crystal	space group	case	functional	remark	result
S<sub>3</sub>Sb<sub>2</sub>	-	Sb<sub>S</sub>[0] center (3-fold site) in a sheet, calculated in a cell of 30 atoms	r2SCAN	doubtful	work function 5.25 eV
Co<sub>2</sub>Ni<sub>2</sub>Pd	R-3m	(10-11) slab, 8.8 Å slab	r2SCAN	-	mean distance to the nearest neighbour 2.425 Å; distance between the film's outermost nuclei 7.847 Å; shortest distance between two atoms 2.370 Å
Nb<sub>4</sub>SiZn	P4/mcc	Va<sub>Si</sub>[0] center, 24-atom supercell, referenced to the pure elements	r²SCAN+D3(BJ)	-	formation energy 3.98 eV
Br<sub>4</sub>Cl<sub>2</sub>RuTl<sub>2</sub>	C2/m	-	PBEsol	-	density of states within about 0.2 eV of the Fermi level 0.539 states/eV per atom; spin polarisation near the Fermi level -91.38 %; largest spin moment on one atom 1.200 μB
PbSe<sub>2</sub>Sn	R-3m	(11-20) slab, 4.3 Å slab	HISS	doubtful: it includes the strain energy of another functional's geometry	surface energy 0.14 J/m2
Rb2LiRhH6	P-3m1	(11-20) surface, 5.9 Å film	HISS	-	electron affinity 1.17 eV
O<sub>2</sub>SSe<sub>3</sub>Sn<sub>4</sub>Te<sub>2</sub>	Pm	-	r2SCAN	doubtful: it includes the strain energy of another functional's geometry	energy of mixing from Sn4S3Se3Te2 and Sn4O3Se3Te2 in the Pm structure 14.15 meV/atom
Hg<sub>3</sub>SSe<sub>2</sub>	Cmc2<sub>1</sub>	(100) slab, 6.4 Å slab	HSE06	-	ionization potential 6.17 eV
IrPdPt<sub>6</sub>	P4/mmm	Va<sub>Ir</sub>[0] center, 32-atom supercell, referenced to the pure elements	SCAN	doubtful: it includes the strain energy of another functional's geometry	formation energy 0.02 eV
As<sub>5</sub>In<sub>7</sub>Sb<sub>3</sub>Ti	Cm	widely separated impurity pair	SevenNet-0 (machine-learned potential)	doubtful: the cells may differ in a second way, such as a distortion that only some of them made, so their differences needn't come from the stated change	interaction energy of the pair (negative for attraction) -0.282 eV
In<sub>2</sub>S<sub>4</sub>Sc	Imma	Va<sub>In</sub>[0] center (4-fold site), 28-atom supercell, referenced to the pure elements	PET-MAD-S 1.6 (machine-learned potential)	-	formation energy -0.97 eV
Hf<sub>3</sub>Mn<sub>2</sub>Pd	P4/mmm	-	MS-B86bl	-	density of states within about 0.2 eV of the Fermi level 0.302 states/eV per atom
Al<sub>2</sub>CrIr	Fm-3m	(110) slab, 8.5 Å slab	BEEF-vdW	-	magnetic moment 0.84 μB/atom
Nb	Im-3m	Zn<sub>Nb</sub> center, 1-in-32 replacement	rVV10	-	density of states within about 0.4 eV of the Fermi level 1.347 states/eV per atom
Ag<sub>2</sub>BaBi<sub>2</sub>	P4/nmm	(100) slab, 7.4 Å slab	r²SCAN+SOC	-	density of states within about 0.2 eV of the Fermi level 0.444 states/eV per atom
InNi<sub>6</sub>Sb	P-6m2	H<sub>i</sub>[0] center, calculated in a cell of 24 atoms	r²SCAN+rVV10	-	density of states within about 0.4 eV of the Fermi level 0.757 states/eV per atom
Co<sub>5</sub>FeZr<sub>6</sub>	Cmmm	-	r²SCAN+rVV10	-	magnetic moment 0.44 μB/atom
CoRhSnZn	F-43m	(110) slab, 8.6 Å slab	PBEsol	-	magnetic moment 0.08 μB/atom
Cd<sub>3</sub>S<sub>2</sub>Te	P3m1	(11-20) slab, 6.4 Å slab	vdW-DF-cx	-	ionization potential 5.63 eV
Te<sub>2</sub>W	P-6m2	two-dimensional (2D) nanosheet, 3L	HISS	doubtful	ionization potential 5.05 eV
AgAuSn	F-43m	(110) slab, 13.6 Å slab	rVV10	-	work function 4.63 eV
TaSn3S7Se	P3m1	-	rVV10	-	density of states within about 0.4 eV of the Fermi level 0.238 states/eV per atom
NbSe<sub>3</sub>TeW	P3m1	As<sub>Te</sub> center (site 2 of 2), 1-in-6 replacement	r2SCAN	-	density of states within about 0.4 eV of the Fermi level 0.542 states/eV per atom
GaI<sub>5</sub>Na<sub>4</sub>	C2/m	(100) slab, 19.7 Å slab	MS1	-	ionization potential 5.21 eV